Simulation summary

Calculations on Ni9GaGe2 (#164) with HISS yield a net moment of 0.4 μB per atom. Calculations on VPd2Al (Fm-3m) with BLYP (remark: not the ground state) yield a net moment of 0.5 μB per atom. With r2SCAN+rVV10, we obtain for Co3RuPd4Si4 (#121) a net moment of 0.3 μB per atom. With HISS, we obtain for CoPt4Ni (P4/mmm) (+2.25% uniaxial strain along [100], other dimensions held) a net moment of 0.8 μB per atom. With PBEsol+SOC, we obtain for MnNi3Ga2 (#164) (biaxial ε∥ = +1.5%, (0001) plane) a net moment of 0.7 μB per atom. Calculations on Ti3Rh (#225) with LAK (remark: not the ground state; doubtful: the cells may be in different spin or electronic states, so their differences needn't come from the stated change) yield a net moment of 0.8 μB per atom. Calculations on CoNbO3 (R-3) with r2SCAN+rVV10 (remark: not the ground state) yield a net moment of 0.4 μB per atom. Calculations on ScCoAgZn (Imm2) with r2SCAN+rVV10 yield a net moment of 0.3 μB per atom. Calculations on orthorhombic copper germanate (#51) (biaxial ε∥ = +0.5%, (001) plane) with HSE03 (remark: not the ground state) yield a net moment of 0.2 μB per atom. Calculations on Sc2MnAuC (#123) with PBEsol+SOC (remark: not the ground state) yield a net moment of 0.5 μB per atom. With optB88-vdW+U+SOC, we obtain for manganese telluride (#36) ((100)-plane biaxial strain: +2.4%, cell clamped out of plane) a net moment of 0.0 μB per atom. Calculations on Cs2RuBr6 (Fm-3m) with DFT-LDA yield a net moment of 0.2 μB per atom. With HSE06 hybrid DFT, we obtain for FeRh2Pb (#139) a net moment of 1.1 μB per atom. With LDA (VWN), we obtain for Ni2AlGa (P4/mmm) (on the lattice of Pd2AlGa) a net moment of 0.0 μB per atom. Calculations on LaPdMnGe2 (#22) with DFT (PBEsol) yield a net moment of 0.7 μB per atom. With r2SCAN+rVV10, we obtain for ZnRhF6 (R-3) a net moment of 0.1 μB per atom. With r2SCAN+SOC, we obtain for MgMnCo2 (P4/mmm) (-2.25% biaxial strain in the (001) plane) a net moment of 1.0 μB per atom. With r2SCAN+rVV10, we obtain for CrMn2Ru (#225) (in the CrMn2Ni lattice) (remark: doubtful: a control may not isolate what it is meant to, or may not be quite as described) a net moment of 2.0 μB per atom. Calculations on VHfS3Se (P3m1) with MS2 yield a net moment of 0.2 μB per atom. Calculations on VNiIrPt (#47) with r2SCAN meta-GGA yield a net moment of 0.3 μB per atom. With MGGAC, we obtain for SrCoS2O8 (C2/m) a net moment of 0.3 μB per atom. With rev-vdW-DF2+U, we obtain for Sc3VO4Br4 (#42) (under an applied pressure of 3 GPa) a net moment of 0.2 μB per atom. Calculations on MgFeF6 (R-3) with PBEsol+SOC yield a net moment of 0.5 μB per atom. Calculations on Mn2CdHgS3Se (#6) with EV93 (remark: not the ground state) yield a net moment of 1.3 μB per atom.